Compound & Symmetry & Theory & Result \\
\hline
monoclinic C11H15FN2O5 & C2, #5 & r²SCAN+rVV10 & hole effective mass along the b axis 1.8 m_e; hole mass 5° off the ab-plane normal 13 m_e \\
triclinic NiTiO3 (nickel titanium trioxide) & P1, #1 & r²SCAN+U & hole mass m_h at 6 degrees from [110] 2.6 m_e; m_h* along [1−10] 13 m_e \\